First-principles data

the transition state of the gas-phase protolysis WOF4 + CH3SH → WO(CH3S)F3 + HF (singlet path) was studied in ωB97X-D3(BJ), where its W-F distance (breaking bond) equals 2.18 Å, its bond order (Mayer) of the W–F bond undergoing cleavage equals 0.42, its H-S distance (breaking bond) equals 1.56 Å, its bond order (Mayer) of the H–S bond undergoing cleavage equals 0.58, its W···S separation in the nascent bond equals 2.51 Å and its Mayer bond order of the developing tungsten–sulfur bond equals 0.74.
the reactant complex of the gas-phase ligand exchange WO(CH3)3F + Al(CH3)3 → WO(CH3)4 + Al(CH3)2F (singlet) was studied in ωB97X-D3(BJ), where its length of the W–F bond that is cleaved in the reaction equals 2.05 Å, its Mayer bond order of the reaction's scissile W–F bond equals 0.48, its length of the Al–C bond that is cleaved in the reaction equals 1.98 Å, its Mayer bond order of the reaction's scissile Al–C bond equals 1.01, its tungsten–carbon distance for the bond that the reaction forms equals 4.19 Å and its tungsten-carbon bond order from Mayer analysis for the bond that the reaction forms equals 0.00.
Within ωB97X-D3(BJ), the activated complex of the insertion WF6(g) + GeH2(g) → W(GeH2F)F5(g) (elementary reaction 1 of 2 in the spin-singlet route) is found to have a length of the W–F bond that is cleaved in the reaction of 1.90 Å, a Mayer bond order of the reaction's scissile W–F bond of 0.85, a tungsten–germanium distance for the bond that the reaction forms of 3.38 Å, a tungsten-germanium bond order from Mayer analysis for the bond that the reaction forms of 0.17, a germanium–fluorine distance for the bond that the reaction forms of 2.34 Å and a germanium-fluorine bond order from Mayer analysis for the bond that the reaction forms of 0.13.
the gas-phase conversion of WF6 to W(CH3CH2O)F5 via protonolysis by CH3CH2OH with release of HF was studied in ωB97X-D3(BJ), where its d(W-F) for the reacting bond of reactant 1 equals 1.84 Å, its Mayer bond order in reactant 1 of the W–F bond involved in the reaction equals 1.09, its Hirshfeld stockholder charge of the first reactant's tungsten atom equals 0.99 e, its r(H-O) for the reacting bond of reactant 2 equals 0.96 Å and its Mayer's bond order for the reacting hydrogen-oxygen bond in the second-listed reactant equals 0.98.
Within ωB97X-D3(BJ), the gas-phase conversion of WH3(O)F to WH4(O) via protonolysis by H2 with release of HF is found to have a d(W-F) for the reacting bond of reactant 1 of 1.87 Å, a Mayer bond order in reactant 1 of the W–F bond involved in the reaction of 0.95, a Hirshfeld stockholder charge of the first reactant's tungsten atom of 0.67 e, a H-H bond length (reacting bond, second reactant) of 0.76 Å and a Mayer bond index of the reacting H–H bond of the second reactant of 1.00.
the gas-phase conversion of WO2ClF to WO2F2 via protonolysis by HF with release of HCl was studied in ωB97X-D3(BJ), where its W-F bond length in the first product (bond formed by the reaction) equals 1.85 Å, its Mayer bond index for the W-F bond formed in the first product equals 0.96, its Hirshfeld charge of W in the first product equals 1.00 e, its H-Cl bond length in the second product (bond formed by the reaction) equals 1.28 Å and its MBO of the newly formed H–Cl bond in product 2 equals 0.99.
Within ωB97X-D3(BJ), the association complex formed by WO(CH3)F3 and Al(CH3)3 in the gas phase before they exchange ligands to yield WO(CH3)2F2 and Al(CH3)2F (spin multiplicity 1) is found to have a length of the W–F bond that is cleaved in the reaction of 1.85 Å, a Mayer bond order of the reaction's scissile W–F bond of 1.01, a length of the Al–C bond that is cleaved in the reaction of 1.98 Å, a Mayer bond order of the reaction's scissile Al–C bond of 1.01, a tungsten–carbon distance for the bond that the reaction forms of 3.40 Å and a tungsten-carbon bond order from Mayer analysis for the bond that the reaction forms of 0.08.